Simulation summary

Within a fit to the RPA's screening (on r2SCAN's bands), Lu7GeNb7WO32 (space group P2) is found to have a range-separation parameter of 1.42 Å⁻¹. W₁₂Po₂Se₁₁S₁₁ (space group P31m) was studied in a fit to the RPA's screening (on r2SCAN's bands), where its range-separation parameter equals 1.33 Å⁻¹.